Task: estimate the r2SCAN+D4 result for K2B4O7 in P-1.
Answer: ΔE<sub>f</sub> -2.58 eV per atom
Experimentally, K2B4O7 (phase not stated) has a formation enthalpy of -796.9 kcal/mol (polycrystal, 298 K, solution calorimetry).

Q: What does r2SCANh give for rock-salt AsTm?
A: The ΔE<sub>f</sub> is -1.82 eV per atom.
Experimentally, it has a formation enthalpy of -72.8 kcal/mol (NaCl structure).